Calculated properties

Calculations on a Ga atom (neighbours O at 1.85, 1.85 and 1.86 Å; H at 1.63 Å; nearest metal Zn at 3.17 Å; 1.63 Å from the defect) at an O vacancy holding one H (charge +1; as H on metal; the missing O was bonded to 2 Ga and 1 Zn; nearest metals Ga at 1.8 Å, Zn at 2.0 Å, Ga at 2.8 Å, Zn at 3.2 Å and In at 3.3 Å) in a-InGaZnO4 with LAK ΔSCF on r2SCAN geometries (remark: not checked against measurements; a learned potential made the glass; without the cell's charged background, about 0.2 eV higher per unit of positive charge) yield a Ga 2p binding energy relative to the average for gallium in the defect-free film of 0.41 eV.